Simulation summary

Calculations on orthorhombic NbReS2Te2 (space group Imm2) with PET-MAD-S 1.6 (machine-learned potential) yield a VRH shear modulus G of 18.89 GPa, an E_VRH of 50.63 GPa, a νH of 0.340, a longitudinal acoustic velocity (polycrystalline average) of 3.300 km/s, a polycrystalline shear wave velocity of 1.626 km/s and an elastic-constant Debye temperature TD of 190.6 K.
Calculations on trigonal Co-Ni-Cu compound Co2Ni3Cu (space group P-3m1) with MACE-MPA-0 (machine-learned potential) yield a VRH shear modulus G of 90.59 GPa, an E_VRH of 233.9 GPa, a c11 of 331.4 GPa, a c12 of 129.4 GPa, a c13 of 101.5 GPa and a c33 of 350.6 GPa.
Calculations on MgHg4STe4 (space group Imm2) with PBEsol yield a VRH shear modulus G of 13.58 GPa, an E_VRH of 36.89 GPa, a νH of 0.358, a longitudinal acoustic velocity (polycrystalline average) of 2.938 km/s, a polycrystalline shear wave velocity of 1.382 km/s and an elastic-constant Debye temperature TD of 145.9 K.
Calculations on monoclinic iron cobalt boride (Fe5Co3B8) (space group Cm) with PET-OMat-S (machine-learned potential) yield a VRH shear modulus G of 138.5 GPa, an E_VRH of 354.8 GPa, a highest zone-center phonon frequency of the computed cell of 734.2 cm-1, an energy of mixing ΔE_mix (reference states: FeB and CoB, both in space group Pnma) of 15.21 meV atom⁻¹, a νH of 0.281 and a longitudinal acoustic velocity (polycrystalline average) of 7.971 km/s.
Calculations on trigonal Ag-Cu-Al compound Ag2Cu5Al5 (space group P3m1) with PET-OMat-S (machine-learned potential) yield a VRH shear modulus G of 29.31 GPa, an E_VRH of 80.27 GPa, a c11 of 137.3 GPa, a c12 of 83.21 GPa, a c13 of 75.47 GPa and a c33 of 184.0 GPa.
Calculations on monoclinic indium bismuth telluride (InBiTe2) (space group Cm) with MACE-MPA-0 (machine-learned potential) yield a VRH shear modulus G of 12.12 GPa, an E_VRH of 31.42 GPa, a c11 of 41.77 GPa, a c12 of 16.80 GPa, a c13 of 17.30 GPa and a c33 of 45.39 GPa.
With PBEsol, we obtain for monoclinic magnesium cadmium zinc phosphide (MgCdZn4P4) (space group C2/m) a VRH shear modulus G of 33.02 GPa, an E_VRH of 87.19 GPa, a highest zone-center phonon frequency of the computed cell of 310.5 cm-1, an energy of mixing ΔE_mix (reference states: MgZn2P2 and CdZn2P2, both in space group P-3m1) of 6.186 meV atom⁻¹, a νH of 0.320 and a longitudinal acoustic velocity (polycrystalline average) of 5.008 km/s.
With N12, we obtain for rhombohedral BST50 (space group R3m) a VRH shear modulus G of 55.26 GPa, an E_VRH of 144.4 GPa, a c11 of 270.1 GPa, a c12 of 83.09 GPa, a c13 of 45.54 GPa and a c33 of 241.2 GPa.
With PET-OMat-S (machine-learned potential), we obtain for Cu9Al2In (space group Immm) a VRH shear modulus G of 33.76 GPa, an E_VRH of 92.84 GPa, a highest zone-center phonon frequency of the computed cell of 295.0 cm-1, an energy of mixing ΔE_mix (reference states: Cu3Al and Cu3In, both in space group Fm-3m) of 1.977 meV atom⁻¹, a νH of 0.375 and a longitudinal acoustic velocity (polycrystalline average) of 4.627 km/s.
With MACE-MPA-0 (machine-learned potential), we obtain for monoclinic Ca-Pb-Ag-Bi compound Ca3PbAg4Bi4 (space group Cm) a VRH shear modulus G of 13.36 GPa, an E_VRH of 35.83 GPa, a highest zone-center phonon frequency of the computed cell of 148.1 cm-1, an energy of mixing ΔE_mix (reference states: CaAgBi and PbAgBi, both in space group P63mc) of 12.63 meV atom⁻¹, a νH of 0.341 and a longitudinal acoustic velocity (polycrystalline average) of 2.631 km/s.
With PET-OMat-S (machine-learned potential), we obtain for orthorhombic Sr-Ga compound Sr3Ga4 (space group Immm) a VRH shear modulus G of 18.59 GPa, an E_VRH of 46.49 GPa, a νH of 0.250, a longitudinal acoustic velocity (polycrystalline average) of 3.579 km/s, a polycrystalline shear wave velocity of 2.066 km/s and an elastic-constant Debye temperature TD of 221.0 K.
Calculations on hexagonal Sc6PtSeS (space group P-6) with SevenNet-0 (machine-learned potential) yield a VRH shear modulus G of 31.50 GPa, an E_VRH of 85.53 GPa, a highest zone-center phonon frequency of the computed cell of 266.3 cm-1, an energy of mixing ΔE_mix (reference states: Sc6PtSe2 and Sc6PtS2, both in space group P-62m) of 1.040 meV atom⁻¹, a νH of 0.358 and a longitudinal acoustic velocity (polycrystalline average) of 5.101 km/s.
Calculations on monoclinic Na2ScSbS4 (space group P2/m) with PBEsol yield a VRH shear modulus G of 31.92 GPa, an E_VRH of 79.21 GPa, a highest zone-center phonon frequency of the computed cell of 297.6 cm-1, a νH of 0.241, a longitudinal acoustic velocity (polycrystalline average) of 5.274 km/s and a polycrystalline shear wave velocity of 3.081 km/s.
Calculations on orthorhombic strontium indium phosphide (SrInP) (space group Pnma) with PET-MAD-S 1.6 (machine-learned potential) yield a VRH shear modulus G of 30.84 GPa, an E_VRH of 76.42 GPa, a νH of 0.239, a longitudinal acoustic velocity (polycrystalline average) of 4.379 km/s, a polycrystalline shear wave velocity of 2.564 km/s and an elastic-constant Debye temperature TD of 280.3 K.
With SevenNet-l3i5 (machine-learned potential), we obtain for orthorhombic IrPdCoNiSi2 (space group Pmm2) a VRH shear modulus G of 59.07 GPa, an E_VRH of 163.9 GPa, an energy of mixing ΔE_mix (reference states: IrPdNi2Si2 and IrPdCo2Si2, both in space group P4mm) of -5.777 meV atom⁻¹, a νH of 0.388, a longitudinal acoustic velocity (polycrystalline average) of 5.575 km/s and a polycrystalline shear wave velocity of 2.389 km/s.
With PET-MAD-S 1.6 (machine-learned potential), we obtain for hexagonal Hf3Ti3GeSi2 (space group P-62m) a VRH shear modulus G of 72.96 GPa, an E_VRH of 182.9 GPa, a c11 of 220.9 GPa, a c12 of 67.79 GPa, a c13 of 94.53 GPa and a c33 of 161.9 GPa.
Calculations on Al5GaSi6P6 (space group Cm) with PET-OMat-S (machine-learned potential) yield a VRH shear modulus G of 50.88 GPa, an E_VRH of 126.6 GPa, a highest zone-center phonon frequency of the computed cell of 485.2 cm-1, an energy of mixing ΔE_mix (reference states: AlSiP and GaSiP, both in space group R3m) of -3.161 meV atom⁻¹, a νH of 0.244 and an estimated Vickers hardness (empirical correlation) of 7.683 GPa.
With SevenNet-0+D3(BJ) (machine-learned potential), we obtain for tetragonal ordered Hf0.5Ti0.5B2 (space group I-4m2) a VRH shear modulus G of 138.0 GPa, an E_VRH of 353.7 GPa, a c11 of 426.0 GPa, a c12 of 181.2 GPa, a c13 of 176.6 GPa and a c33 of 521.6 GPa.
With MACE-MPA-0 (machine-learned potential), we obtain for Ta2VFe (space group Fm-3m) a VRH shear modulus G of 68.67 GPa, an E_VRH of 186.8 GPa, a c11 of 344.5 GPa, a c12 of 161.1 GPa, a c44 of 56.50 GPa and a νH of 0.360.
With SevenNet-l3i5 (machine-learned potential), we obtain for CoNi5Ga2 (space group I4/mmm) a VRH shear modulus G of 68.57 GPa, an E_VRH of 183.6 GPa, a highest zone-center phonon frequency of the computed cell of 286.3 cm-1, an energy of mixing ΔE_mix (reference states: Co3Ga and Ni3Ga, both in space group Pm-3m) of 0.476 meV atom⁻¹, a νH of 0.339 and a longitudinal acoustic velocity (polycrystalline average) of 5.622 km/s.
Calculations on Zn2SnPbAs2Sb2 (space group C2) with SevenNet-0 (machine-learned potential) (remark: doubtful: it relaxed to a cell whose proportions differ from the given one's by over 8%) yield a VRH shear modulus G of 10.39 GPa, an E_VRH of 28.64 GPa, a highest zone-center phonon frequency of the computed cell of 207.8 cm-1, a νH of 0.378, a longitudinal acoustic velocity (polycrystalline average) of 3.013 km/s and a polycrystalline shear wave velocity of 1.336 km/s.
Calculations on Sr3InAlSi2 (space group Imm2) with PET-MAD-S 1.6 (machine-learned potential) yield a VRH shear modulus G of 32.63 GPa, an E_VRH of 78.87 GPa, a νH of 0.209, a longitudinal acoustic velocity (polycrystalline average) of 4.834 km/s, a polycrystalline shear wave velocity of 2.933 km/s and an elastic-constant Debye temperature TD of 314.7 K.
Calculations on monoclinic Sc6As2SeS (space group Pm) with PET-MAD-S 1.6 (machine-learned potential) yield a VRH shear modulus G of 43.60 GPa, an E_VRH of 109.6 GPa, a highest zone-center phonon frequency of the computed cell of 348.3 cm-1, an energy of mixing ΔE_mix (reference states: Sc3AsSe and Sc3AsS, both in space group P21/m) of 4.308 meV atom⁻¹, a νH of 0.257 and a longitudinal acoustic velocity (polycrystalline average) of 5.648 km/s.
With Stillinger-Weber (force field), we obtain for orthorhombic ordered Hg0.25Zn0.75Se (space group Pmn2_1) a VRH shear modulus G of 25.20 GPa, an E_VRH of 66.57 GPa and a νH of 0.321.